{"formula": "glassy InGaZnO4", "case": "In atom (neighbours O at 2.15, 2.16, 2.25, 2.34 and 2.42 Å; H at 1.79 Å; nearest metal Zn at 3.06 Å; 1.79 Å from the defect) at an O vacancy holding one H (charge -1; as H on metal; the missing O was bonded to 1 In, 1 Ga and 1 Zn; nearest metals In at 1.8 Å, Zn at 1.9 Å, Ga at 2.1 Å, In at 2.7 Å and In at 3.5 Å)", "xc": "r²SCAN", "remark": "such values missed their lab check, which had only other elements; a learned potential made the glass; it may ionize in a larger cell; metals trap two of the electrons, and in HSE06 such forms are almost never as stable as charge +1", "quadrupole coupling C_Q of ¹¹⁵In [MHz]": -223, "field-gradient asymmetry η": 0.53}